{"formula": "GaPt₈La₃", "sg": "R3m, rhombohedral", "xc": "DFT (r2SCAN)", "mean interband ε2 from 800 to 2500 nm": 32}
{"formula": "MnP-type IrSi", "xc": "DFT (r2SCAN)", "mean interband ε2 from 800 to 2500 nm": 6.1}
{"formula": "Zn₅Zr", "sg": "Cmmm, orthorhombic", "xc": "DFT (r2SCAN)", "mean interband ε2 from 800 to 2500 nm": 28}
{"formula": "AlGa₂Rh₃", "sg": "P4/mmm, tetragonal", "xc": "DFT (r2SCAN)", "mean interband ε2 from 800 to 2500 nm": 19}
{"formula": "Au₂Pt₄La₃", "sg": "C2/m, monoclinic", "xc": "DFT (r2SCAN)", "mean interband ε2 from 800 to 2500 nm": 25}
{"formula": "Al₄Au₂YSi", "sg": "P4/nmm, tetragonal", "xc": "DFT (r2SCAN)", "mean interband ε2 from 800 to 2500 nm": 31}
{"formula": "Ba2Ga3Si", "sg": "Fmmm", "xc": "DFT (r2SCAN)", "mean interband ε2 from 800 to 2500 nm": 11}
{"formula": "SnRh₄FeMg₂", "sg": "P4/mmm, tetragonal", "xc": "DFT (r2SCAN)", "mean interband ε2 from 800 to 2500 nm": 27}
{"formula": "Al₆IrSi₂", "sg": "P-62m, hexagonal", "xc": "DFT (r2SCAN)", "mean interband ε2 from 800 to 2500 nm": 30}
{"formula": "AlPd₅Ge", "sg": "P4/mmm, tetragonal", "xc": "DFT (r2SCAN)", "mean interband ε2 from 800 to 2500 nm": 25}
{"formula": "CoLaGeSi₂", "sg": "I4mm, tetragonal", "xc": "DFT (r2SCAN)", "mean interband ε2 from 800 to 2500 nm": 32}
{"formula": "SnZn₂Ir₄Ti", "sg": "P4/mmm, tetragonal", "xc": "DFT (r2SCAN)", "mean interband ε2 from 800 to 2500 nm": 23}
{"formula": "RuMgScY", "sg": "P4mm, tetragonal", "xc": "DFT (r2SCAN)", "mean interband ε2 from 800 to 2500 nm": 32}
{"formula": "Nb₂Se₂S", "sg": "P2₁/m, monoclinic", "xc": "DFT (r2SCAN)", "mean interband ε2 from 800 to 2500 nm": 16}
{"formula": "V₄NbN₂", "sg": "C2/m, monoclinic", "xc": "DFT (r2SCAN)", "mean interband ε2 from 800 to 2500 nm": 49}
{"formula": "TaTiSe₄", "sg": "C2/m, monoclinic", "xc": "r2SCAN+rVV10", "mean interband ε2 from 800 to 2500 nm": 13}
{"formula": "Au₄Y₃Si₄", "sg": "Immm, orthorhombic", "xc": "DFT (r2SCAN)", "mean interband ε2 from 800 to 2500 nm": 30}
{"formula": "Sr2AuGa3Sn4", "sg": "P-4m2", "xc": "DFT (r2SCAN)", "mean interband ε2 from 800 to 2500 nm": 23}
{"formula": "Ir₃La₂Si₅", "sg": "Ibam, orthorhombic", "xc": "DFT (r2SCAN)", "mean interband ε2 from 800 to 2500 nm": 31}
{"formula": "Ni₂Y₂LaB₂N₃", "sg": "I4/mmm, tetragonal", "xc": "DFT (r2SCAN)", "mean interband ε2 from 800 to 2500 nm": 11}
{"formula": "PdPtSi2", "sg": "P21/m", "xc": "DFT (r2SCAN)", "mean interband ε2 from 800 to 2500 nm": 17}
{"formula": "PtSrGe", "sg": "I4₁md, tetragonal", "xc": "DFT (r2SCAN)", "mean interband ε2 from 800 to 2500 nm": 40}
{"formula": "InSr₄Si₃", "sg": "Pmm2, orthorhombic", "xc": "DFT (r2SCAN)", "mean interband ε2 from 800 to 2500 nm": 8.7}
{"formula": "Sc₄AuCBi", "sg": "Cmcm, orthorhombic", "xc": "DFT (r2SCAN)", "mean interband ε2 from 800 to 2500 nm": 23}
{"formula": "AlZr₂Hf", "sg": "P4/mmm, tetragonal", "xc": "DFT (r2SCAN)", "mean interband ε2 from 800 to 2500 nm": 50}
{"formula": "NiLa₂Ge₃", "sg": "Pmm2, orthorhombic", "xc": "DFT (r2SCAN)", "mean interband ε2 from 800 to 2500 nm": 31}
{"formula": "CeCm₄N₅", "sg": "R-3m, rhombohedral", "xc": "DFT (r2SCAN)", "mean interband ε2 from 800 to 2500 nm": 9.3}
{"formula": "TaCuZn2", "sg": "P4mm", "xc": "DFT (r2SCAN)", "mean interband ε2 from 800 to 2500 nm": 31}
{"formula": "Ti4W2Si3C3", "sg": "C2/c", "xc": "DFT (r2SCAN)", "mean interband ε2 from 800 to 2500 nm": 35}
{"formula": "AlAuNb", "sg": "P-6m2, hexagonal", "xc": "DFT (r2SCAN)", "mean interband ε2 from 800 to 2500 nm": 32}
{"formula": "NiBa₃C₄", "sg": "C2/m, monoclinic", "xc": "DFT (r2SCAN)", "mean interband ε2 from 800 to 2500 nm": 9.5}
{"formula": "Zn₄CuPd₁₅", "sg": "P4/mmm, tetragonal", "xc": "DFT (r2SCAN)", "mean interband ε2 from 800 to 2500 nm": 38}